Simulation summary

## AuSeO3 (space group P-1)
rVV10 results
incompressibility: 27 GPa

## Y4ZrNbZn6 (space group C2/m)
SevenNet-l3i5 (machine-learned potential) results
incompressibility: 78 GPa

## VAl5 (space group P6322)
PBEsol results
incompressibility: 110 GPa

## Ga2AlP2Sb (space group I-4m2)
PET-OMat-S (machine-learned potential) results
incompressibility: 64 GPa

## LaRhPdAu (space group Pmmm)
PBEsol results
incompressibility: 137 GPa

## Hf4AlSnC2 (space group P-6m2)
PET-OMAD-S (machine-learned potential) results
incompressibility: 131 GPa

## cotunnite (PbCl2)
PBEsol results
incompressibility: 29 GPa
experiment: bulk modulus 34 GPa

## LiCuGa2Se2S2 (space group C2)
PBEsol results
incompressibility: 60 GPa

## Sr2Al4Te5Se3 (space group P1)
PBEsol results
incompressibility: 29 GPa

## BaLa2Cd (space group P4mm)
HSE06 results
incompressibility: 20 GPa

## Cd2HgSe2S (space group Cm)
Stillinger-Weber (force field) results
incompressibility: 56 GPa

## ZnCd2 (space group Fm-3m)
PBEsol results
incompressibility: 58 GPa

## La2Cu (space group P-3m1)
HSE06 results
incompressibility: 32 GPa

## TaIrCoAl (space group R3m)
PBEsol results
incompressibility: 238 GPa

## LiLaSTe (space group P3m1)
PBEsol results
incompressibility: 37 GPa

## NbMoCu (space group P4/nmm)
PET-OMat-S (machine-learned potential) results
incompressibility: 187 GPa